crystal, method, remark, electron barrier [eV], hole barrier [eV], experiment
SiC(110) [F-43m] with an In(110) overlayer, r2SCAN+rVV10 with HSE06 band edges, this method failed a lab check: a barrier's change between two metals on one substrate, 0.61, 1.61, "In on SiC (6H): Schottky barrier for electrons 0.84 eV (300 K, n-type, I-V)"